Crystal; Symmetry; Case; Functional; Remark; q_max (most positive stable charge) [e]
monoclinic HfO2; P21/c; Ca on Hf's site next to Ti on Hf's site; HSE06; "the host may rearrange around Ca_Hf–Ti_Hf(+2); shallow levels aren't counted"; 2
cubic BAs; F-43m; As vacancy; HSE06; "v_As(+1) can rearrange into a lower defect; shallow levels aren't counted"; 1